Computed values

Task: estimate the PBEsol result for AlGa3La [I4mm, no. 107].
Answer: average DOS within approximately ±0.2 eV of the Fermi level 0.376 states/eV per atom, direction-averaged Drude plasma frequency 4.910 eV, unscreened plasma energy in the basal plane 5.557 eV, ħω_p,c 3.250 eV, directionally averaged resistivity–mean free path product 16.15 10⁻¹⁶ Ω m² and ρ_0λ within the basal plane 13.20 10⁻¹⁶ Ω m²

Task: estimate the PET-OMat-S (machine-learned potential) result for InGeSn4Te6 [C2/m].
Answer: Voigt–Reuss–Hill shear modulus 20.07 GPa, Young's modulus (Voigt–Reuss–Hill average) 51.15 GPa, maximum zone-centre phonon frequency ω_max of the modelled cell 134.5 1/cm, Poisson's ratio ν_H in the Hill approximation 0.274, speed of sound (longitudinal, polycrystalline) 3.213 km/s and S-wave velocity of the polycrystalline material 1.793 km/s

Q: What does rVV10 give for Re2WS2Se4 [Cm, no. 8]?
A: The Voigt–Reuss–Hill shear modulus is 27.57 GPa, the Young's modulus (Voigt–Reuss–Hill average) is 69.79 GPa and the Poisson's ratio ν_H in the Hill approximation is 0.266.

Task: estimate the OFR2 result for Sc2PBi [P63/mmc, no. 194] (+1.5% equibiaxial strain in (11-20)).
Answer: average DOS within approximately ±0.2 eV of the Fermi level 0.512 states/eV per atom, elastic strain energy 3.542 meV atom⁻¹ and average in-plane normal stress (+ tensile, − compressive) 1.543 GPa